First-principles data

* Sb$_{16}$Te$_{3}$ in R$\bar{3}$m, no. 166: r²SCAN+rVV10 avg. Bader vol. (Sb) 30.3 Å3, avg. Bader vol. (Te) 35.5 Å3
* PbB2Br8 in C2/c: r²SCAN+rVV10 avg. Bader vol. (Pb) 24.2 Å3, avg. Bader vol. (B) 4.5 Å3, avg. Bader vol. (Br) 35.9 Å3
* NiRhRuO$_{6}$ in P$\bar{3}$1c, no. 163: r²SCAN+U avg. Bader vol. (Ni) 8.9 Å3, avg. Bader vol. (Rh) 10.2 Å3, avg. Bader vol. (Ru) 9.8 Å3, avg. Bader vol. (O) 10.9 Å3
* Sr$_{3}$CaBi$_{2}$O$_{9}$ in P$\bar{1}$, no. 2: DFT (r2SCAN) avg. Bader vol. (Sr) 17.2 Å3, avg. Bader vol. (Ca) 11.1 Å3, avg. Bader vol. (Bi) 12.6 Å3, avg. Bader vol. (O) 15.0 Å3